Q: What does HSE06 ΔSCF give for a Si atom (bonded to 4 Si at 2.34 to 2.35 Å; 2.6 Å from the defect's centre; 8.7 Å into the Si from the interface) at interstitial H (charge -1; 8.4 Å into the Si from the interface) in a stack of SiO2/Si(110) interface (remark: atoms' shifts narrowly missed their lab check; one small model of the interface; the frozen core made Si's shifts 12% too large in test molecules)?
A: The Si 2p core-level shift relative to the mean binding energy inside defect-free Si is -0.55 eV.